## Al(C2H5)F2* → Al(C2H5)F* + F* on D0₂₃-ZrAl3(110), Al-terminated
r2SCAN+rVV10//rev-vdW-DF2 results
remark: the same calculation in rev-vdW-DF2 missed its lab check
E_TS − E_IS, with the adsorbed reactant as initial state: 0.54 eV
transition-state level on the energy profile, with the gas-phase reactant as zero: -1.79 eV

## the reaction SiH3Cl* → SiH2Cl* + H* on Si-terminated tetragonal MoSi2(112) precovered with 6.5 Br per nm², 1.24 nm² cell
rev-vdW-DF2 results
remark: this method missed its lab check on clean surfaces' barriers; the surface itself rearranges; the layer has a lower arrangement that the search missed; the barrier may be too high, as the path starts above the reactants' lowest state; the layer rearranges into a higher form than its reference, and a lower one may exist
E_TS − E_IS, with the adsorbed reactant as initial state: 0.98 eV